transition-state theory on rev-vdW-DF2//r²SCAN+rVV10 predicts that the etch step (*C)3CH + HF(g) → (*C)2CHF + *CH (HF breaking the C-C back bond) on diamond(111):H at one monolayer, one H bonded to each outermost C atom (lateral cell size: 0.88 nm²) (remark: r2SCAN+rVV10 missed its lab check on barriers) has a log10 of the reaction rate per free site in s⁻¹ from the gas phase at 1 Torr and 25 °C of -88.0, a log10 of the reaction rate per free site in s⁻¹ from the gas phase at 1 Torr and 250 °C of -49.1, a log10 of the reaction rate per free site in s⁻¹ from the gas phase at 1 Torr and 600 °C of -28.3 and a decadic logarithm of the barrier-crossing rate constant in s⁻¹ from the adsorbed state at 25 °C of -81.7.

transition-state theory on ωB97M-V//r²SCAN+rVV10 with a CCSD(T) cluster correction predicts that the ligand transfer F* + SOCl2 → Cl* + SOFCl, which hands Cl to a top Si atom (originally bonded to 3 O and 1 F) on amorphous SiO2 with 4.1 F per nm² (1.45 nm² cell) (remark: r2SCAN+rVV10 missed its lab check on barriers; one patch of a glass that a learned potential made; the surface is metastable, as it has a lower form) has a log10 of the reaction rate per free site (s⁻¹) from the gas at 1 Torr and 150 °C of -25.5, a log10 of the reaction rate per free site (s⁻¹) from the gas at 1 Torr and 250 °C of -20.4, a log10 of the reaction rate per free site (s⁻¹) from the gas at 1 Torr and 350 °C of -17.0, a common logarithm of the elementary-step rate constant in s⁻¹ at 150 °C, referenced to the adsorbed state of -19.5, a common logarithm of the elementary-step rate constant in s⁻¹ at 250 °C, referenced to the adsorbed state of -13.5 and a common logarithm of the elementary-step rate constant in s⁻¹ at 350 °C, referenced to the adsorbed state of -9.4.

transition-state theory on r²SCAN+rVV10 gives the reaction Si-H* + BCl3 → Si-Cl* + BHCl2 (ligand's swap with surface hydrogen) on H-terminated Si(100)-(2×1) with one H per dimer atom (computational cell spanning 1.18 nm^2) (remark: not checked against measurements) a log10 of the reaction rate per free site (s⁻¹) from the gas phase at 1 Torr and 100 °C of -4.9, a log10 of the reaction rate per free site (s⁻¹) from the gas phase at 1 Torr and 200 °C of -3.6, a log10 of the reaction rate per free site (s⁻¹) from the gas phase at 1 Torr and 300 °C of -2.7, a log10 of the reaction rate per free site (s⁻¹) from the gas phase at 1 Torr and 400 °C of -2.1, a decadic logarithm of the unimolecular rate constant (s⁻¹) for reaction of the adsorbed complex at 100 °C of 2.7 and a decadic logarithm of the unimolecular rate constant (s⁻¹) for reaction of the adsorbed complex at 200 °C of 4.6.

transition-state theory on HSE06-D3(BJ)//r²SCAN+rVV10 with a ωB97M-V cluster correction predicts that the etch step (*Ge)2(*GeI)GeI + H2O(g) → (*Ge)2(*GeI)Ge(OH) + HI(g) (H2O replacing I) on Ge(100)-(2×1), with one I on each dimer atom (1.28 nm² cell) (remark: r2SCAN+rVV10 missed its lab check on barriers) has a log10 of the reaction rate per free site in s⁻¹ from the gas phase at 1 Torr and 25 °C of -14.8, a log10 of the reaction rate per free site in s⁻¹ from the gas phase at 1 Torr and 250 °C of -7.8, a log10 of the reaction rate per free site in s⁻¹ from the gas phase at 1 Torr and 600 °C of -4.0, a decadic logarithm of the barrier-crossing rate constant in s⁻¹ from the adsorbed state at 25 °C of -9.0, a decadic logarithm of the barrier-crossing rate constant in s⁻¹ from the adsorbed state at 250 °C of -0.1 and a decadic logarithm of the barrier-crossing rate constant in s⁻¹ from the adsorbed state at 600 °C of 4.6.

transition-state theory on rev-vdW-DF2//r²SCAN+rVV10 predicts that the reaction H2 → H* + H* (dissociative adsorption) on clean m-HfO2(-111) (computational cell spanning 1.31 nm^2) (remark: r2SCAN+rVV10 missed its lab check on barriers) has a log10 of the reaction rate per free site (s⁻¹) from the gas phase at 1 Torr and 100 °C of -4.4, a log10 of the reaction rate per free site (s⁻¹) from the gas phase at 1 Torr and 200 °C of -2.8, a log10 of the reaction rate per free site (s⁻¹) from the gas phase at 1 Torr and 300 °C of -1.8 and a log10 of the reaction rate per free site (s⁻¹) from the gas phase at 1 Torr and 400 °C of -1.0.

transition-state theory on RPBE//r²SCAN+rVV10 gives the reaction O-AlMe(OiPr)* + H2O → O-Al(OH)(OiPr)* + CH4 (co-reactant's ligand exchange; following O-H* + AlMe2(OiPr) → O-AlMe(OiPr)* + CH4; the grafted Al is bonded to one O and one OH of the surface) on OH-terminated amorphous Ta2O5 (4.7 OH/nm²) (1.27 nm² simulation cell) (remark: r2SCAN+rVV10 missed its lab check on barriers; one patch of a glass that a learned potential made) a log10 of the reaction rate per free site in s⁻¹ from the gas at 1 Torr and 100 °C of -5.3, a log10 of the reaction rate per free site in s⁻¹ from the gas at 1 Torr and 200 °C of -3.8, a log10 of the reaction rate per free site in s⁻¹ from the gas at 1 Torr and 300 °C of -2.8, a log10 of the reaction rate per free site in s⁻¹ from the gas at 1 Torr and 400 °C of -2.0, a log k (base 10, s⁻¹) referenced to the adsorbed state, T = 100 °C of 2.5 and a log k (base 10, s⁻¹) referenced to the adsorbed state, T = 200 °C of 4.7.

transition-state theory on RPBE//r²SCAN+rVV10 predicts that the etch step *SnF + HF(g) → *SnF-F + H (on 1 O) (HF splitting its H-F bond; once the site has reacted with 1 HF) on bare rutile SnO2(110) (1.29 nm² cell) (remark: not checked against measurements; a barrierless path may exist; a higher saddle may lie on the way; sensitive to the slab's thickness) has a log10 of the reaction rate per free site in s⁻¹ from the gas phase at 1 Torr and 250 °C of -0.1, a log10 of the reaction rate per free site in s⁻¹ from the gas phase at 1 Torr and 600 °C of 0.8, a decadic logarithm of the barrier-crossing rate constant in s⁻¹ from the adsorbed state at 25 °C of -0.4, a decadic logarithm of the barrier-crossing rate constant in s⁻¹ from the adsorbed state at 250 °C of 5.3 and a decadic logarithm of the barrier-crossing rate constant in s⁻¹ from the adsorbed state at 600 °C of 8.4.

transition-state theory on r²SCAN+rVV10 gives the reaction SiH3CH3(g) → SiH2CH3* + H* (dissociative adsorption) at the two atoms of one dimer (bare Ge and bare Ge) on clean 2×1-reconstructed Si(001) with two top layers of Ge (2.36 nm² simulation cell) (remark: this method missed its lab check on barriers; a lower path may exist) a log10 of the reaction rate per free site in s⁻¹ from the gas at 1 Torr and 400 °C of 0.6, a log10 of the reaction rate per free site in s⁻¹ from the gas at 1 Torr and 600 °C of 1.0, a log10 of the reaction rate per free site in s⁻¹ from the gas at 1 Torr and 800 °C of 1.3, a log10 of the reaction rate per free site in s⁻¹ from the gas at 1 Torr and 1000 °C of 1.6, a log k (base 10, s⁻¹) referenced to the adsorbed state, T = 400 °C of 7.7 and a log k (base 10, s⁻¹) referenced to the adsorbed state, T = 600 °C of 8.7.

transition-state theory on rev-vdW-DF2//r²SCAN+rVV10 predicts that the reaction SbH3(g) → SbH2* + H* (dissociative adsorption) at the two atoms of one dimer (bare As and bare As) on clean GaAs(001)-c(4×4)β (the dimer is the middle one of its block, 1.28 nm² cell) (remark: r2SCAN+rVV10 missed its lab check on barriers) has a log10 of the reaction rate per free site in s⁻¹ from the gas at 1 Torr and 400 °C of -4.7, a log10 of the reaction rate per free site in s⁻¹ from the gas at 1 Torr and 550 °C of -3.2, a log10 of the reaction rate per free site in s⁻¹ from the gas at 1 Torr and 700 °C of -2.2, a log k (base 10, s⁻¹) referenced to the adsorbed state, T = 400 °C of 3.4, a log k (base 10, s⁻¹) referenced to the adsorbed state, T = 550 °C of 5.0 and a log k (base 10, s⁻¹) referenced to the adsorbed state, T = 700 °C of 6.2.

transition-state theory on HSE06-D3(BJ)//r²SCAN+rVV10 predicts that the reaction InCH3(g) + H* → InH(CH3)* (insertion in a surface bond) at a surface N atom on H-covered GaN(000-1) (H on three top atoms in four, 1.05 nm² cell) (remark: not checked against measurements) has a log10 of the reaction rate per free site in s⁻¹ from the gas at 1 Torr and 700 °C of 0.9, a log10 of the reaction rate per free site in s⁻¹ from the gas at 1 Torr and 900 °C of 1.2, a log10 of the reaction rate per free site in s⁻¹ from the gas at 1 Torr and 1100 °C of 1.5, a log k (base 10, s⁻¹) referenced to the adsorbed state, T = 700 °C of 5.1, a log k (base 10, s⁻¹) referenced to the adsorbed state, T = 900 °C of 6.5 and a log k (base 10, s⁻¹) referenced to the adsorbed state, T = 1100 °C of 7.5.

transition-state theory on rev-vdW-DF2//r²SCAN+rVV10 gives the reaction NH2(g) + H* → NH3(g) (abstraction by a radical) at a surface N atom on AlN(000-1) covered with H (three in four outer atoms covered by H, A = 1.00 nm²) (remark: r2SCAN+rVV10 missed its lab check on barriers; the barrier may be largely the molecule's release from another site) a log10 of the reaction rate per free site (s⁻¹) from the gas phase at 1 Torr and 1100 °C of 4.5, a log10 of the reaction rate per free site (s⁻¹) from the gas phase at 1 Torr and 1350 °C of 4.5 and a log10 of the reaction rate per free site (s⁻¹) from the gas phase at 1 Torr and 1600 °C of 4.5.

transition-state theory on ωB97M-V//r²SCAN+rVV10 with a CCSD(T) cluster correction predicts that the ligand transfer F* + AlCl(CH3)2 → Cl* + AlF(CH3)2, which hands Cl to a top Si atom (originally bonded to 3 N and 1 F) on (0001) surface of β-Si3N4 covered with 6.0 F/nm² and 6.0 NH/nm² (in-plane supercell area: 1.50 nm2) (remark: r2SCAN+rVV10 missed its lab check on barriers; a higher saddle may lie on the way) has a log10 of the reaction rate per free site (s⁻¹) from the gas at 1 Torr and 150 °C of -10.3, a log10 of the reaction rate per free site (s⁻¹) from the gas at 1 Torr and 250 °C of -8.4, a log10 of the reaction rate per free site (s⁻¹) from the gas at 1 Torr and 350 °C of -7.1, a common logarithm of the elementary-step rate constant in s⁻¹ at 150 °C, referenced to the adsorbed state of -7.8, a common logarithm of the elementary-step rate constant in s⁻¹ at 250 °C, referenced to the adsorbed state of -4.1 and a common logarithm of the elementary-step rate constant in s⁻¹ at 350 °C, referenced to the adsorbed state of -1.5.

transition-state theory on RPBE//r²SCAN+rVV10 predicts that the ligand transfer F* + B(CH3)3 → CH3* + BF(CH3)2, which hands CH3 to the added Zr atom (originally bonded to 6 F) on β-phase ZrF4(100) with a single added ZrF4 unit (in-plane supercell area: 1.54 nm2) (remark: r2SCAN+rVV10 missed its lab check on barriers; a lower path may exist) has a log10 of the reaction rate per free site (s⁻¹) from the gas at 1 Torr and 150 °C of -14.6, a log10 of the reaction rate per free site (s⁻¹) from the gas at 1 Torr and 250 °C of -12.0 and a log10 of the reaction rate per free site (s⁻¹) from the gas at 1 Torr and 350 °C of -10.2.

transition-state theory on RPBE//r²SCAN+rVV10 predicts that the reaction O-H* + AsCl3 → O-AsCl2* + HCl (first ligand exchange) on hydroxylated α-Al2O3(0001) surface bearing 15.3 bridging OH per nm² (computational cell spanning 1.37 nm^2) (remark: r2SCAN+rVV10 missed its lab check on barriers) has a log10 of the reaction rate per free site (s⁻¹) from the gas phase at 1 Torr and 200 °C of -9.0, a log10 of the reaction rate per free site (s⁻¹) from the gas phase at 1 Torr and 300 °C of -7.3 and a log10 of the reaction rate per free site (s⁻¹) from the gas phase at 1 Torr and 400 °C of -6.1.

transition-state theory on RPBE//r²SCAN+rVV10 predicts that the reaction H2S → SH* + H* (dissociative adsorption) on uncovered InP(110) surface (1.47 nm² simulation cell) (remark: r2SCAN+rVV10 missed its lab check on barriers) has a log10 of the reaction rate per free site in s⁻¹ from the gas at 1 Torr and 100 °C of -3.7, a log10 of the reaction rate per free site in s⁻¹ from the gas at 1 Torr and 200 °C of -2.4, a log10 of the reaction rate per free site in s⁻¹ from the gas at 1 Torr and 300 °C of -1.6, a log10 of the reaction rate per free site in s⁻¹ from the gas at 1 Torr and 400 °C of -1.0, a log k (base 10, s⁻¹) referenced to the adsorbed state, T = 100 °C of 3.3 and a log k (base 10, s⁻¹) referenced to the adsorbed state, T = 200 °C of 5.3.